Computed values

With RPBE, we obtain for a (110) film of CoAl (about 8 Å thick, with Fe for the outermost Al) a work function of 4.8 eV.

With SCAN, we obtain for substitutional La on the Ca site (La(Ca)) in novgorodovaite (CaCH₂O₃Cl) (1/4 substitution) a net spin moment of the cell of 1 μB and a largest spin moment on one atom of 0.151 μB.

With LAK, we obtain for the (110) surface of zinc-blende SiGe in F-43m (9.8 Å film, hydrogen-capped) an electron affinity of 3.1 eV.

Calculations on a (101̄0) slab of Nb₂N₃ in P3̄m1 (slab thickness = 5.2 Å) with DFT-PBEsol yield a mean distance to the nearest neighbour of 1.771 Å, a distance between the film's outermost nuclei of 3.834 Å and a shortest distance between two atoms of 1.315 Å.

Calculations on TiVO4 in Cmmm with RPBE yield a density of states within about 0.4 eV of the Fermi level of 0.423 states/eV per atom, a spin polarisation near the Fermi level of 97.14 % and a largest spin moment on one atom of 0.959 μB.

With DFT-PBE, we obtain for a (001) slab of Ni₂Cu₃ in Immm (slab thickness = 12.7 Å) a mean distance to the nearest neighbour of 2.464 Å, a distance between the film's outermost nuclei of 11.21 Å and a shortest distance between two atoms of 2.449 Å.

With DFT-PBE, we obtain for neutral interstitial Al (Alᵢ) in ordered Ga₀.₅Al₀.₅P in Pmn2₁ (32-atom supercell) a largest shift of a host atom of 0.141 Å.

With DFT-HSE06, we obtain for LiRhO₂ in I4₁/amd a computed widest gap near the Fermi level of 3.312 eV and a computed gap between filled and empty levels of 3.312 eV.

Calculations on C substituting for N (site 5 of 6) in ScInN2 in Pmm2 (8.33% C) with DFT-PBEsol (remark: doubtful: the moment doesn't fit the electron count, so bands are partly filled on this k-mesh) yield a net spin moment of the cell of 0.687 μB and a largest spin moment on one atom of 0.113 μB.

Calculations on a (001) slab of CoNi₂Si₆ in Immm (slab thickness = 5.7 Å) with DFT-PBEsol yield a mean distance to the nearest neighbour of 2.297 Å, a distance between the film's outermost nuclei of 3.795 Å and a shortest distance between two atoms of 2.290 Å.

With HSE06+D3(BJ)-ATM, we obtain for BaSrF2ClI in Pm a computed widest gap near the Fermi level of 5.470 eV and a computed gap between filled and empty levels of 5.470 eV.

Calculations on substitutional Sn on the B site (Sn(B)) in calcite-type gallium orthoborate in R3̄c (1/8 substitution) with DFT-PBEsol yield a lattice constant a of 4.696 Å, a lattice constant c of 14.41 Å, a mean distance from the doped site to its 3 nearest neighbours of 1.956 Å and a change in volume per atom of 6.468 %.

With HSE06@PBE, we obtain for Cd2TeSe in P-4m2 a computed widest gap near the Fermi level of 1.066 eV and a computed gap between filled and empty levels of 1.066 eV.

With r²SCAN+SOC, we obtain for YRu₂P₂ in I4/mmm a density of states within about 0.2 eV of the Fermi level of 0.342 states/eV per atom.

With revTPSS, we obtain for the neutral Si vacancy (V(Si)) in β-trisilicon tetranitride in P6₃/m (28-atom supercell) a net spin moment of the cell of 4 μB and a largest spin moment on one atom of 0.690 μB.

Calculations on HfZrGeSi₃N₈ in Pm with optB88-vdW yield a mean electron effective mass of 1.01 electron masses.

With MACE-MPA-0+D3(BJ) (machine-learned potential), we obtain for a (112̄0) slab of ordered Mg₀.₅Hg₀.₅O in P3m1 (slab thickness = 8.4 Å) a surface energy of 0.7 J/m².

Calculations on In₆P₃Sb₂As in Cm with DFT-PBEsol yield a volume of 29 Å³ per atom.

With DFT-HSE06, we obtain for a (112̄0) slab of MgS₂ in R3̄m (slab thickness = 3.9 Å) a computed smallest direct gap of 3.072 eV.

With DFT-r2SCAN, we obtain for a (110) slab of IrCu in P4/mmm (slab thickness = 11.3 Å) a work function of 5.2 eV.

With DFT-PBE, we obtain for a (110) slab of MgIn in P4/mmm (slab thickness = 9.3 Å) a density of states within about 0.2 eV of the Fermi level of 0.456 states/eV per atom.

With DFT-PBE, we obtain for substitutional Ti on the vanadium site (Ti(V)) (site 2 of 2) in a sheet of V₂MoO₈ (1/6 substitution) a substitution energy of 0.7 eV.

Calculations on Mg2Cd2Zn2S5O in Cm with HSE06@PBE yield a computed band gap of 2.2 eV.

With PET-OMat-S (machine-learned potential), we obtain for ordered Sn₀.₂₅Si₀.₇₅ in Cm a shear modulus (Hill average) of 40.79 GPa, a Young's modulus (Hill average) of 101.7 GPa, a Poisson's ratio (Hill average) of 0.246, a longitudinal speed of sound in a polycrystal of 5.864 km/s, a transverse speed of sound in a polycrystal of 3.403 km/s and an elastic Debye temperature of 390.2 K.